{"compound": "nitrogen on the oxygen site with added hydrogen near the interface of a-Al₂O₃ on a-InGaZnO₄", "system": "6.5 Å into the amorphous InGaZnO4 from interface 1", "method": "TASK", "remark": "one site in one model; a metastable level in HSE06; the glass itself may hold the carrier; the passivant doesn't stay bonded at the defect; includes a wider rearrangement of the stack; the same calculation in HSE06 missed its lab check", "trap energy ET − EV for the +2/+1 transition, with respect to the a-InGaZnO₄ valence band [eV]": 1.86}
{"compound": "H₃O⁺-mediated Zr–O bond hydrolysis in Zr(OH)₃–OZr(OH)₃ (ZrO₂ cluster model) in aqueous solution", "system": "6 further explicit waters, etchant at 1 mol/L, hydrolysis", "method": "ωB97M-V/C-PCM//B3LYP-D4", "remark": "this method missed its lab check; the change with temperature is unreliable; the metal has fewer neighbors than in many solids, so may react far more easily than its film; the metal may hold too few waters; ωB97M-V's barriers on metals are below measured ones; forms with a further bridge, which can be much lower, were left out", "log10(k_Eyring/s⁻¹) per bond at 80 °C with 1 mol/L etchant": 2.2, "log10(k_Eyring/s⁻¹) per bond at 160 °C with 1 mol/L etchant": 4.2}
{"compound": "amorphous oxide with a metal composition of In:Ga:Zn = 1:1:4", "system": "O atom (neighbours Ga at 1.84 Å (which has 4 O), Zn at 2.00 Å (4 O), Zn at 2.05 Å (4 O), In at 2.37 Å (4 O); 2.57 Å from the defect) at an O vacancy with one H 3.0 Å away (charge -1; as H on metal; the missing O was bonded to 1 In and 2 Zn; the metals nearest to the vacant site are In at 1.5 Å, Zn at 1.7 Å, Zn at 2.6 Å, Ga at 3.1 Å and Zn at 3.1 Å)", "method": "HSE06 ΔSCF on r2SCAN geometries", "remark": "not checked against measurements; a learned potential made the glass; metals trap two of the electrons, and in HSE06 such forms are almost never as stable as charge +1; without the cell's charged background, about 0.2 eV higher per unit of positive charge", "O 1s chemical shift in binding energy, referenced to the average of all O sites in the defect-free film [eV]": 0.18}
{"compound": "amorphous HfAl2O5", "system": "reaction Hf-O + NH3 → Hf-NH2 + H-O of one molecule with one Hf-O bond, at one 2.12 Å bond picked as typical, with the attacked Hf bonded to 6 O, and the leaving O to 2 Al and 1 Hf at angles of 117° and 132° to the bond", "method": "rev-vdW-DF2 on r2SCAN+rVV10 geometries", "remark": "barely checked against measurements; a learned potential made the glass; other bonds change too; probably about 0.2 eV too low, to judge by coupled cluster on molecules; the search is unsure in glasses with a metal; includes the molecule's move from another atom, where it may react more easily; the attacked bond doesn't fully break", "activation energy relative to the molecule's lowest-energy state next to the bond [eV]": 2.10}